DFT results

## KRb3BrCl3F4 (Amm2)
DFT-HSE06 results
remark: doubtful: it includes the strain energy of another functional's geometry
energy of mixing from KRb3Cl4F4 and KRb3Br4F4 in the Amm2 structure: -1.438 meV/atom

## ordered K<sub>0.5</sub>Rb<sub>1.5</sub>BrClF<sub>2</sub> (Amm2, #38)
DFT (LDA) results
remark: doubtful: it includes the strain energy of another functional's geometry
energy of mixing from KRb3Cl4F4 and KRb3Br4F4 in the Amm2 structure: 0.553 meV/atom